DFT results

crystal & functional & remark & result \\
\hline
melt-quenched amorphous Si$_{24.5}$Al$_{9.1}$La$_{2.9}$O$_{56.5}$N$_{7}$ & HSE06 & a learned potential made the glass & theoretical band gap including tail states 5.009 eV \\
amorphous Ge21Te65S14 & r²SCAN & a learned potential made the glass & static dielectric constant 25.414 \\
melt-quenched amorphous SiN$_{0.562}$ (ρ = 2.362 g/cm³) & r²SCAN+rVV10 & a learned potential made the glass & harmonic phonon specific heat at 500 K 0.913 J g⁻¹ K⁻¹; harmonic phonon specific heat at 600 K 0.958 J g⁻¹ K⁻¹ \\
a-Co-B-Zr (22 at.% B and 15 at.% Zr, balance Co) & r²SCAN & a learned potential made the glass & mass density (ρ) 7.87 g/cm3 \\
melt-quenched amorphous Te-S-As (45 at.% S and 5 at.% As, balance Te) & r²SCAN+rVV10 & a learned potential made the glass & average Z*(As) 2.07 e; average Z*(S) -1.21 e; average Z*(Te) 0.88 e \\
melt-quenched amorphous Hf-Zr-Al-Nb-O (cation ratio Hf:Zr:Al:Nb = 50:27:13:10) & r²SCAN+rVV10 & a learned potential made the glass & average Z*(Al) 3.11 e; average Z*(Hf) 5.01 e; average Z*(Nb) 5.57 e; average Z*(O) -2.45 e; average Z*(Zr) 5.13 e \\
melt-quenched amorphous Hf-Ta-Si-O (cation ratio Hf:Ta:Si = 55:27:18) & r²SCAN+rVV10 & a learned potential made the glass & mass density (ρ) 7.53 g/cm3 \\
melt-quenched amorphous Ti-Al-O (cation ratio Ti:Al = 83:17) & r²SCAN+rVV10 & a learned potential made the glass; this method failed its lab check; its conductivities tend to be low & κ$_{AF}$(600 K) 1.52 W m⁻¹ K⁻¹ \\